Bi₂Ge₂S₅ (P-3m1, no. 164) by HSE06 -> computed energy band gap of an isolated layer 1.14 eV
PbFCl-type FNdS, Cl dopant on a S site (ClS), at the chemical potential limit most favorable to the defect by r2SCAN with HSE06 band edges (remark: further charges may be stable; Its formation energy is below zero at every Fermi level, so either the crystal takes up this defect in bulk, or a competing phase that would limit it isn't listed) -> defect formation energy at the valence band maximum (q = +1) -2.51 eV, defect formation energy at the valence band maximum (q = 0) -0.38 eV
CHo₂N₆Si₄ (P2₁/c, no. 14), Zr dopant on a Ho site (ZrHo), 4e site at (0.16, 0.09, 0.42), most favorable growth conditions for the defect by r2SCAN with HSE06 band edges (remark: further charges may be stable) -> defect formation enthalpy with the Fermi energy at midgap 0.32 eV
NiAs-type MgTe (P63/mmc), (10-10) surface, ending in Te over 2 Mg, from the bulk band edges by r2SCAN+rVV10 -> ionization energy 5.94 eV
β-Cs₂I₄O₁₁, Na dopant on a Cs site (NaCs), 4e (0.12, 0.25, 0.06) by r2SCAN with HSE06 band edges -> zero-phonon line for hole capture in charge state -2 2.60 eV, Franck–Condon relaxation energy on hole trapping by the -2 charge state 1.13 eV, mean phonon energy ħω for hole capture at q = -2 40 meV, classical barrier height Eb for nonradiative h⁺ capture at q = -2 0.48 eV, luminescence peak if a centre of charge -2 captures a hole radiatively 1.47 eV, photoluminescence linewidth at 300 K for recombination of a valence-band hole with the defect in charge state -2 0.62 eV
Lu₂O₆W (P2₁2₁2₁, no. 19), vacancy on the Lu sublattice (VLu), Wyckoff 4a (0.01, 0.1, 0.47), at the chemical potential limit that most favors the defect by r2SCAN with HSE06 band edges (remark: further charges may be stable) -> defect formation energy at the valence band maximum (q = +2) 1.21 eV, defect formation energy at the valence band maximum (q = +1) 2.67 eV, defect formation energy at the valence band maximum (q = -1) 6.38 eV, defect formation energy at the valence band maximum (q = -2) 7.96 eV, defect formation energy at the valence band maximum (q = -3) 9.99 eV
scandium oxychloride (Pmmn, no. 59) by HSE06 -> computed energy band gap of an isolated layer 6.04 eV
Rb2Mo2O5(C2O4)2·2H2O (P21/c) by r2SCAN+rVV10 -> computed Eg (direct) 2.91 eV
Mn₂N₆Sr₅(11-1) surface (C2/c, no. 15), top layer Sr (out of SrN), then N (out of SrN) and Sr by r²SCAN -> filled surface-state position with respect to the VB maximum 0.40 eV, direction-averaged surface stress (tensile positive) 0.3 N/m
O₆RuSr₂Zn(31-1) surface (C2/m, no. 12), top layer O, then O by r²SCAN -> E_surf 0.86 J m⁻²
HgZnS2 (Pmn21), Tm on Hg's site by r2SCAN with HSE06 band edges (remark: 4f levels left out) -> (+1/0) thermodynamic transition level above the valence band edge 1.48 eV, donor ionization energy (+1/0) 0.01 eV
AlFe₂O₄ spinel(110) surface, top layer FeAlO₂, then FeO₂ by r²SCAN -> vacuum work function 3.72 eV
MgSnAsP (I212121) by r2SCAN+rVV10 with HSE06 band edges -> p-type pinning energy E_pin(p) − E_VBM 0.54 eV, n-type pinning energy below the conduction band minimum 0.04 eV
epsilon-tantalum nitride (P-62m, no. 189), Al in dilute solid solution by r²SCAN (remark: it replaces Ta; with a chemical potential of -1.69 eV for the replaced atom) -> solution enthalpy referenced to the pure solute element -0.09 eV
yttrium orthovanadate (Cmcm, no. 63), interstitial O (Oᵢ) by r2SCAN with HSE06 band edges -> zero-phonon line for hole capture in charge state -1 2.84 eV, Franck–Condon relaxation energy on hole trapping by the -1 charge state 2.43 eV
Ba6SrZr(BO3)6 (R-3), Tb on Sr's site, in the growth that favours it most by r2SCAN with HSE06 band edges (remark: further charges may be stable) -> defect formation enthalpy with the Fermi energy at midgap -1.07 eV
BaCuSn₂(110) surface (Cmcm, no. 63), top layer Ba, then Sn by r²SCAN -> outward relaxation of surface Ba atoms relative to the slab center -0.11 angstrom
Ga₄MgMnSe₈(102) surface (P-4, no. 81), top layer Se, then MgGa₂Se₃, from the bulk band edges by HSE06 -> ionization energy 6.69 eV
Cd₂MgTe₄Zn(110) surface (I-4, no. 82), top layer Te, then MgCd, from the bulk band edges by r2SCAN+rVV10 -> ionization energy 5.60 eV
aluminum vanadate (I-4, no. 82), Mg dopant on an Al site (Mg_Al), at the chemical potential limit most favorable to the defect by r2SCAN with HSE06 band edges (remark: further charges may be stable) -> defect formation enthalpy with the Fermi energy at midgap 1.46 eV
Gd₆MoO₁₂(11-20) surface (R-3, no. 148), top layer Gd, then O by r²SCAN -> E_surf 1.17 J m⁻²
Ca₂MgO₃(10-12) surface (P-3m1, no. 164), top layer Ca₂MgO₃, then Ca₂MgO₃, from the bulk band edges by r²SCAN -> ionization energy 4.51 eV
As₃BrO₆Pb₂(001) surface (P2₁/m, no. 11), top layer Br, then As by r²SCAN -> direction-averaged surface stress (tensile positive) 0.0 N/m
GaAl2N3 (Cc), Mg on Al's site, site 4a at 0 0.25 0.5, in the growth that favours it most by r2SCAN with HSE06 band edges (remark: further charges may be stable) -> defect formation enthalpy with the Fermi energy at midgap 0.98 eV
indium phosphide, Ta hopping between interstitial positions, q = +4, unpaired electrons: 1 by RPA+ on HSE06's orbitals -> barrier to long-range migration in 3D 1.83 eV
Ba₂LuO₄(101) surface (I4/mmm, no. 139), top layer half a plane of O, then Ba by r²SCAN -> E_surf 0.81 J m⁻²
In₅S₇(101) surface (C2/m, no. 12), top layer S, then S and S by r²SCAN -> outward relaxation of surface S atoms relative to the slab center -0.16 angstrom
zircon-type hafnium silicate, F–H complex (F_O–Hᵢ) by PBE0 (remark: the host may rearrange around F_O–H_i(-2); the host may rearrange around F_O(-1)) -> binding energy Eb (> 0 is attractive) for (F_O-Hᵢ)⁻² formed from F_O⁻¹ + Hᵢ⁻¹ -0.35 eV
V3Si0.5Sn0.5 (Pm-3n), random alloy by r²SCAN -> formation energy per atom -0.31 eV atom⁻¹
iron aluminate(001) surface (I4₁/amd, no. 141), top layer half a plane of Fe, then 2 O by r2SCAN+U -> onset of empty surface states below the bulk CB edge 0.89 eV, direction-averaged surface stress (tensile positive) 2.5 N/m
lithium bifluoride(01-12) surface (R-3m, no. 166), top layer F, then LiH, from the bulk band edges by HSE06 -> ionization energy 10.52 eV
Sr4Ti4O11 (Amm2), (100) surface, ending in 2 O over 2 Sr by r²SCAN -> vacuum work function 0.98 eV